wurtzite GaN in P63mc, As on N's site next to Sn on Ga's site / HSE06 / binding energy (positive if they attract) (Fermi level at the valence band's top): -0.53 eV / binding energy (positive if they attract) (Fermi level at mid-gap): -0.13 eV / binding energy (positive if they attract) (Fermi level at the conduction band's bottom): -0.13 eV / binding energy (positive if they attract) (between neutral defects): -0.13 eV
beta-Si3N4, missing Si atom next to an O interstitial (v_Si–O_i) / r2SCAN (remark: v_Si–O_i(-4) may not be converged; v_Si–O_i can rearrange into a lower defect; v_Si can rearrange into a lower defect; the host may rearrange around O_i(-2)) / binding energy (positive if they attract) (v_Si(-2) + O_i(-2) → v_Si–O_i(-4)): 0.06 eV
monoclinic HfO2, O-site C next to a F interstitial (C_O–F_i) / HSE06 (remark: C_O–F_i can rearrange into a lower defect; the host may rearrange around F_i(0); F_i can rearrange into a lower defect) / binding energy (positive if they attract) (between neutral defects): 3.64 eV
monoclinic InGaZnO4 in P2/m, Ga-site Al next to a Zn antisite on the Ga site (Al_Ga–Zn_Ga), ordered alloy phase / HSE06 / binding energy (positive if they attract) (Al_Ga(0) + Zn_Ga(0) → Al_Ga–Zn_Ga(0)): 0.12 eV / binding energy (positive if they attract) (Al_Ga(0) + Zn_Ga(-1) → Al_Ga–Zn_Ga(-1)): 0.04 eV
4H-SiC in P6_3mc, C-site P next to C-site P (P_C–P_C) / r2SCAN / binding energy (positive if they attract) (P_C(+1) + P_C(+1) → P_C–P_C(+2)): -0.47 eV
A-type La2O3, O-site N next to a H interstitial (N_O–H_i) / HSE06 (remark: the host may rearrange around N_O–H_i(+6); N_O–H_i(+6) may not be converged; the host may rearrange around N_O(+7); N_O(+7) may not be converged) / binding energy (positive if they attract) (Fermi level at the host's own trapped hole's level): -1.09 eV
alpha-quartz SiO2 in P3_221, Si-site Mg next to Si-site Mg (Mg_Si–Mg_Si) / HSE06 (remark: Mg_Si–Mg_Si can rearrange into a lower defect) / binding energy (positive if they attract) (Mg_Si(-1) + Mg_Si(-1) → Mg_Si–Mg_Si(-2)): 1.18 eV
m-ZrO2, Zr-site Ca next to Zr-site Ca (Ca_Zr–Ca_Zr) / PBE0 (remark: the host may rearrange around Ca_Zr–Ca_Zr(-2); the host may rearrange around Ca_Zr(0)) / binding energy (positive if they attract) (Ca_Zr(-2) + Ca_Zr(0) → Ca_Zr–Ca_Zr(-2)): 0.81 eV
monoclinic ordered Hf0.5Zr0.5O2 in Pc, missing Zr atom next to a H interstitial (v_Zr–H_i), ordered alloy phase / r2SCAN (remark: the host may rearrange around v_Zr–H_i(+1); v_Zr(0) can rearrange into a lower defect; the host may rearrange around v_Zr(0); v_Zr can rearrange into a lower defect) / binding energy (positive if they attract) (v_Zr(0) + H_i(+1) → v_Zr–H_i(+1)): 1.29 eV
α-Al2O3, Al-site Si next to Al-site Zr (Si_Al–Zr_Al) / PBE0 (remark: some electrons of Si_Al–Zr_Al(-3) may be the host's own; some electrons of Si_Al(-2) may be the host's own) / binding energy (positive if they attract) (Si_Al(-2) + Zr_Al(-1) → Si_Al–Zr_Al(-3)): 1.76 eV
diamond cubic Si in Fd-3m, Sb on Si's site next to interstitial C / HSE06 / binding energy (positive if they attract) (Fermi level at the valence band's top): -0.02 eV / binding energy (positive if they attract) (Fermi level at mid-gap): 0.29 eV / binding energy (positive if they attract) (Fermi level at the conduction band's bottom): 0.73 eV / binding energy (positive if they attract) (between neutral defects): 0.77 eV
ZnO, Zn-site Ag next to O-site Cl (Ag_Zn–Cl_O) / HSE06 / binding energy (positive if they attract) (Ag_Zn(0) + Cl_O(+1) → Ag_Zn–Cl_O(+1)): 0.42 eV / binding energy (positive if they attract) (Ag_Zn(-1) + Cl_O(+1) → Ag_Zn–Cl_O(0)): 0.81 eV
cubic CaF2 in Fm-3m, Ca-site La next to a H interstitial (La_Ca–H_i) / HSE06 / binding energy (positive if they attract) (La_Ca(+1) + H_i(-1) → La_Ca–H_i(0)): 1.00 eV
c-BN, N-site O next to a missing N atom (O_N–v_N) / HSE06 (remark: O_N–v_N can rearrange into a lower defect; v_N can rearrange into a lower defect) / binding energy (positive if they attract) (O_N(+1) + v_N(+1) → O_N–v_N(+2)): -0.73 eV / binding energy (positive if they attract) (O_N(+1) + v_N(-1) → O_N–v_N(0)): 2.56 eV
molybdenite (MoS2) in P6_3/mmc, Mo-site Nb next to a missing Mo atom (Nb_Mo–v_Mo) / HSE06 / binding energy (positive if they attract) (Fermi level at the valence band's top): 0.43 eV / binding energy (positive if they attract) (Fermi level at mid-gap): -0.20 eV / binding energy (positive if they attract) (between neutral defects): 0.43 eV
c-In2O3, O-site C next to O-site C (C_O–C_O) / HSE06 (remark: C_O–C_O(+6) may not be converged; the host may rearrange around C_O(+4); a level of C_O–C_O may be missing) / binding energy (positive if they attract) (C_O(+2) + C_O(+4) → C_O–C_O(+6)): -0.44 eV
cubic Y2O3 in Ia-3, Ge on Y's site next to Ge on Y's site / HSE06 / binding energy (positive if they attract) (Fermi level at the host's own trapped hole's level): 0.41 eV / binding energy (positive if they attract) (Fermi level at mid-gap): 0.41 eV / binding energy (positive if they attract) (between neutral defects): 2.25 eV
beta-Ga2O3 in C2/m, Ga-site Be next to a Li interstitial (Be_Ga–Li_i) / HSE06 / binding energy (positive if they attract) (Fermi level at the host's own trapped hole's level): 0.16 eV / binding energy (positive if they attract) (Fermi level at mid-gap): 1.16 eV / binding energy (positive if they attract) (Fermi level at the conduction band's bottom): 1.16 eV / binding energy (positive if they attract) (between neutral defects): 4.14 eV
GaAs, Ga-site Zn next to a missing As atom (Zn_Ga–v_As) / HSE06 (remark: v_As can rearrange into a lower defect) / binding energy (positive if they attract) (Fermi level at the valence band's top): 1.22 eV / binding energy (positive if they attract) (Fermi level at mid-gap): 0.75 eV / binding energy (positive if they attract) (between neutral defects): 1.70 eV